DFT results

## low-density a-InGaZnO₄ (ρ = 5.24 g/cm³), In atom (bonded to 4 O; 3.15 Å from the defect) at an O vacancy (charge 0; the missing O was bonded to 2 In, 1 Ga and 1 Zn; nearest metals Ga at 1.6 Å, Zn at 1.7 Å, In at 2.5 Å, In at 3.2 Å and Ga at 3.8 Å)
DFT (r2SCAN) results
remark: not checked against measurements; a learned potential made the glass; with the core hole its sign may differ
initial-state In 1s binding-energy shift (relative to its element's mean in the defect-free film): 0.30 eV
initial-state In 1s binding-energy shift (relative to the same atom without the defect): -0.04 eV